Simulation summary

## the reaction CH3C(CH)O* → CH3CO* + CH* on Ir(211)
optB88-vdW//rev-vdW-DF2 results
remark: not checked against measurements
ΔE_rxn (species adsorbed separately): -0.44 eV

## a-InGaZnO4 obtained at a quenching rate of 3 K ps⁻¹, Ga atom (neighbours O at 1.84, 1.86, 1.86 and 1.88 Å; nearest metal Zn at 2.96 Å; 2.57 Å from the defect) at interstitial H (charge 0; as H on metal; nearest metals Zn at 1.7 Å, In at 2.4 Å, Ga at 2.5 Å, Ga at 2.6 Å and In at 3.0 Å)
LAK on r2SCAN geometries results
remark: a learned potential made the glass; the isotropic part lacks core polarization; this form is never the stable one in HSE06
A_iso(⁶⁹Ga): -28.7 MHz
⁶⁹Ga principal hyperfine coupling (smallest in magnitude): -28.0 MHz
intermediate-magnitude ⁶⁹Ga A-tensor principal component: -28.9 MHz
⁶⁹Ga hyperfine coupling A_zz (largest-magnitude principal value): -29.2 MHz